r2SCAN, of the electrons alone, at long wavelengths gives ordered Rb0.5Li0.5Cl (Cmcm) a refractive index n of 1.544 and an optical anisotropy Δn of 0.004.
r2SCAN, of the electrons alone, at long wavelengths gives AlBaNaH6 (F-43m) a refractive index n of 1.906 and an optical anisotropy Δn of 0.000.
r2SCAN, of the electrons alone, at long wavelengths predicts that monocelsian (Al2BaSi2O8) has a refractive index n of 1.597 and an optical anisotropy Δn of 0.011. In the lab, it shows a refractive index of 1.59 (celsian, at 589 nm, mean over optical directions) and a size of the birefringence of 0.01 (celsian, at 589 nm).
r2SCAN, of the electrons alone, at long wavelengths gives SnZnNa2O4 (P2/m) a refractive index n of 1.859 and an optical anisotropy Δn of 0.203.